ordered MgSe₀.₅S₀.₅ (space group R3̄m) was studied in hybrid DFT (HSE06), where its HSE06 limited electron DOS mass equals 1.66 m₀.
Ga7AsN8 (space group Cmc21) (carriers: electrons) was studied in hybrid DFT (HSE06), where its HSE06 limited electron DOS mass equals 0.53 m₀.